Simulation summary

* LaLuIr4B4N2 (Cmmm, #65): DFT-HSE06 (remark: doubtful: the cell and its end members may not have kept one structure) enthalpy of mixing ΔH_mix from the I4/mmm end members LaIr2B2N and LuIr2B2N 6.492 meV per atom